- Bi2S2Se [R-3m, rhombohedral]: TASK calculated smallest valence-to-conduction band gap at the same k-point 1.843 eV